Task: estimate the r²SCAN result for manganese dissolved at low concentration in orthorhombic CeRhAl [Pnma] (remark: it replaces Al).
Answer: heat of solution at saturation 0.02 eV, change of volume 1.1 Å³ per solute atom and solute moment 4.0 μB

Task: estimate the r2SCAN with HSE06 band edges result for Sb-site Si (SiSb) in double perovskite Sr2ScSbO6 [P2_1/c] (in the growth that favours it most) (remark: further charges may be stable).
Answer: formation energy with Fermi level at valence band top (charge 0) 2.55 eV and formation energy with Fermi level at valence band top (charge -1) 3.96 eV